compound; symmetry; case; method; remark; result
MgCd4O5; I-4; -1.5% uniaxial deformation along [001]; HSE06 hybrid DFT; -; theoretical band gap 1.64 eV
CdHg3S3Te; Pmn2_1; -; r2SCAN meta-GGA; -; theoretical smallest direct gap 0.149 eV
NaLiTe; P4/nmm; -; mBEEF; -; mean electron mass 0.45 electron masses
ScHfTi4; P-6; -; PET-OMAD-S (machine-learned potential); -; energy of formation 0.05 eV per atom
LaIrSi; P4/nmm; -; DFT (PBEsol); -; bulk modulus 77 GPa
BeCdO2; I-42d; -; GW (G₀W₀@r2SCAN); -; theoretical band gap 3.10 eV
Mg3Pd6Ag2Au; C2/m; -; HSE06 hybrid DFT; -; volume 16.0 Å³ per atom
Re4S4Te3Se; R3m; -; r2SCAN meta-GGA; -; "highest zone-centre vibration of the computed cell 458.1 cm⁻¹; energy of mixing from ReSTe and ReSSe in the F-43m structure 10.42 meV/atom"
YInCu; I4mm; -; DFT-LDA; -; "density of states within about 0.2 eV of the Fermi level 0.674 states/eV per atom; mean Fermi velocity 4.635 10⁵ m/s"
Ba2LaAuO6; Fm-3m; -; PET-MAD-S 1.6+D3(BJ) (machine-learned potential); -; bulk modulus 119 GPa
2H delafossite CuAlO2; -; under biaxial strain of +2% in the (11-20) plane, other dimensions fixed; TASK; -; theoretical band gap 2.41 eV
Rb2CaMgAs2; P-4m2; -; DFT (PBEsol); doubtful; "mean electronic relative permittivity 6.562; long-wavelength refractive index (mean over directions) 2.562"
AlB2N3; Imm2; ε_biax = +1% in the (010) plane; PET-MAD-S 1.6+D3(BJ) (machine-learned potential); -; volume 7.3 Å³ per atom
ZrPd2Au; Fmmm; -; r2SCAN meta-GGA; -; volume 16.7 Å³ per atom
Ba4PBiO; I4mm; +0.75% shear strain between [100] and [001]; vdW-DF-cx; -; "energy relative to the unstrained cell 0.093 meV/atom; shear stress 0.116 GPa"
FeMn3B2; Fmm2; -1% biaxial strain in the (001) plane; DFT (PBEsol); -; volume 8.4 Å³ per atom
ZrWN2; P-6m2; -; DFT (PBEsol); -; volume 12.5 Å³ per atom
Ga3NAs2; P3m1; ε_biax = +1.2% in the (10-10) plane; MACE-MPA-0 (machine-learned potential); -; "energy relative to the unstrained cell 1.910 meV/atom; mean in-plane stress, positive in tension 1.313 GPa"
CoNiCu; P3m1; -; DFT (PBEsol); -; bulk modulus 209 GPa
MgCuF4; P2_1/c; -; PBE0; -; volume 11.3 Å³ per atom
WHfS2Se2; R3m; -; rVV10; -; "elastic constant C44 9.84 GPa; Poisson's ratio (Hill average) 0.281"
Na2PbSnCl6; R3; uniaxial ε_[0001] = -3%, ε⊥ = 0; PBE0; -; theoretical smallest direct gap 5.131 eV
AuAgSn4; P4/mmm; -; r2SCAN+SOC; -; density of states within about 0.4 eV of the Fermi level 0.437 states/eV per atom
YV2Ge2; I4/mmm; -; LAK; -; density of states within about 0.2 eV of the Fermi level 0.350 states/eV per atom